compound, symmetry, method, refractive index at long wavelengths, electronic permittivity, refractive index at 589 nm, birefringence at long wavelengths, birefringence at 589 nm, Abbe number
Cs2RbTl3Br6, C2/m, r2SCAN+rVV10 shifted to the HSE06 gap, 1.86, 3.47, 1.92, 0.019, 0.023, 22
K2ZnCoF6, P4/mmm, r2SCAN+U shifted to the HSE06 gap, 1.49, 2.23, 1.50, 0.003, 0.004, 80